1. tetragonal CuScTe2 [P-42_1m, no. 113]: r2SCAN+rVV10 volume 24.7 Å³/atom